Computed values

Compound, Theory, Remark, Result
the reaction Mo(CO)5* → Mo(CO)4* + CO* on Mo(321), harmonic transition-state theory on r²SCAN+rVV10//rev-vdW-DF2, "the same calculation in rev-vdW-DF2 missed its lab check on barriers; the barrier may be too low, as DFT didn't follow the whole path", log10(kf/s⁻¹) at 200 °C 11.9; log10(kf/s⁻¹) at 300 °C 12.1; log10(kf/s⁻¹) at 400 °C 12.2; log10 of the backward rate constant in site⁻¹ s⁻¹ at 300 °C and unit coverages 0.3
"scission of a ring bond in cyclo[CCCHCHCHCH]*, yielding CCHCHCHCHC*, on Ir(111)", harmonic transition-state theory on optB88-vdW//rev-vdW-DF2, the same calculation in rev-vdW-DF2 missed its lab check on barriers, log10(kf/s⁻¹) at 200 °C 2.5; log10(kf/s⁻¹) at 300 °C 4.4; log10(kf/s⁻¹) at 400 °C 5.7; log₁₀ of the backward rate constant kb (s⁻¹) at 300 °C 2.1
cyclo[C(C(CH3)2)CH(O)CHC(CH2)CHCH]* → cyclo[C(C(CH2)(CH3))CH(O)CHC(CH2)CHCH]* + H* on Ru(0001), harmonic transition-state theory on RPBE//rev-vdW-DF2, -, log10(kf/s⁻¹) at 200 °C 12.7; log10(kf/s⁻¹) at 300 °C 12.7; log10(kf/s⁻¹) at 400 °C 12.7; log10 of the backward rate constant in site⁻¹ s⁻¹ at 300 °C and unit coverages 7.0
cyclo[C(CHCH2)CHCHCHCH](ads) + O(ads) → cyclo[C(CHCH)CHCHCHCH](ads) + OH(ads) on Rh(211), harmonic transition-state theory on optB88-vdW//rev-vdW-DF2, the same calculation in rev-vdW-DF2 missed its lab check on barriers, log10 of the forward reaction rate per site in s⁻¹ at unit coverages and 200 °C 0.8; log10 of the forward reaction rate per site in s⁻¹ at unit coverages and 300 °C 2.8; log10 of the forward reaction rate per site in s⁻¹ at unit coverages and 400 °C 4.3; log10 of the backward rate constant in site⁻¹ s⁻¹ at 300 °C and unit coverages 4.7